Computed values

Formula; Space group; System; Method; Remark; Surface formation energy [J/m²]; experiment
CrPAs; C2/m; (100) surface, 3.6 Å film; PBE; doubtful: it includes the strain energy of another functional's geometry; 1.17; -
intermetallic CoAg(112̄0) surface; R3̄m; 5.4 Å film; PET-OMat-S (machine-learned potential); -; 1.09; -
cobalt nickel silicide CoNiSi₂; Pmc2₁; (010) slab, 11.5 Å film; LDA; doubtful: it includes the strain energy of another functional's geometry; 3.66; -
tantalum molybdenum nitride TaMoN₂; P3̄m1; (101̄0) slab, 5.0 Å film; vdW-DF; doubtful: it includes the strain energy of another functional's geometry; 1.90; -
intermetallic La₃Pb₇(100) surface; Cmmm; 9.5 Å film; PET-OMat-S (machine-learned potential); -; 0.55; -
rock-salt NbC; Fm-3m; (001) surface, 13.4 Å film; PET-OMat-S (machine-learned potential); -; 1.10; NbC (Fm-3m): mean surface energy 2.35 J/m²
MgCdZnO3; P3m1; (11-20) surface, 7.9 Å film; LDA; doubtful: it includes the strain energy of another functional's geometry; 1.67; -
Zr2CN; C2/m; (010) surface, 8.2 Å film; PBE; -; 2.90; -
intermetallic TiRu₂Al(110) surface; P4/mmm; 10.7 Å film; r2SCAN; -; 2.59; -
gallium phosphide(110) surface; -; 11.5 Å film; r2SCAN; doubtful: it includes the strain energy of another functional's geometry; 0.92; surface energy 0.94 J/m² ((110) face, fracture energy, fracture experiments)
bcc potassium(110) surface; -; 3.7 Å film; PBEsol; -; 0.12; K (bcc, Im-3m): mean surface energy 0.149 J/m²
vanadium tungsten silicide VW₂Si₆; Fmmm; (001) slab, 20.4 Å film; PBE; -; 2.26; -
barium lanthanum arsenide Ba₃LaAs₂; Immm; (100) slab, 9.3 Å film; r2SCAN; -; 0.37; -
scandium yttrium aluminum nitride ScYAlN₃; P3m1; (112̄0) slab, 6.3 Å film; PBE; doubtful: it includes the strain energy of another functional's geometry; 1.79; -
hafnium titanium carbide Hf₂TiC₃; Immm; (001) slab, 4.8 Å film; PBEsol; -; 3.92; -
vanadium nickel silicide VNiSi; F4̄3m; (110) slab, 9.6 Å film; optB86b-vdW; doubtful: it includes the strain energy of another functional's geometry; 2.18; -
Sn4GeSeTe4; R3m; (11-20) surface, 6.5 Å film; r2SCAN; -; 0.33; -
IrSi; P213; (001) surface, 7.1 Å film; r2SCAN; doubtful: it includes the strain energy of another functional's geometry; 1.39; -
RuCo5; C2/m; (100) surface, 12.2 Å film; PET-OMat-S (machine-learned potential); -; 2.17; -
intermetallic Ag₂NiSn(100) surface; P4/nmm; 8.4 Å film; PBE; doubtful: it includes the strain energy of another functional's geometry; 0.78; -
hafnium titanate(110) surface; I4₁md; 4.7 Å film; PBE; doubtful: it includes the strain energy of another functional's geometry; 0.81; -
hexagonal lithium phosphide(101̄0) surface; -; 10.9 Å film; PBEsol; -; 1.48; -
L10 TiGa; P4/mmm; (110) surface, 21.6 Å film; PBEsol; -; 1.63; -
hafnium titanium carbide HfTiC; Cmmm; (010) slab, 3.8 Å film; PET-OMat-S (machine-learned potential); -; 2.17; -
Ta3Mo2; Fmmm; (010) surface, 9.2 Å film; BLYP; doubtful: it includes the strain energy of another functional's geometry; 1.99; -
rubidium cadmium arsenide RbCd₄As₃; R3̄m; (112̄0) slab, 11.2 Å film; SevenNet-l3i5 (machine-learned potential); -; 0.32; -
iron(110) surface; Fm3̄m; 3.6 Å film; LDA; doubtful: it includes the strain energy of another functional's geometry; 3.84; Fe (phase not stated): mean surface energy 1.915 J/m² (at high temperature, zero creep)
vacancy-ordered double perovskite cesium hexachlorostannate(111) surface; -; 17.9 Å film; LDA; doubtful: it includes the strain energy of another functional's geometry; 0.14; -
L10 iron palladium(110) surface; -; 9.4 Å film; PBEsol; -; 2.19; -
calcium nickel silicide CaNi₂Si; P6₃/mmc; (101̄0) slab, 6.8 Å film; PET-OMat-S (machine-learned potential); -; 1.59; -
aragonite-type strontium carbonate(001) surface; -; 16.8 Å film; CHGNet 0.3.0 (machine-learned potential); -; 0.40; -
niobium tantalum carbide NbTaC; P3m1; (112̄0) slab, 7.8 Å film; r2SCAN; doubtful: it includes the strain energy of another functional's geometry; 3.40; -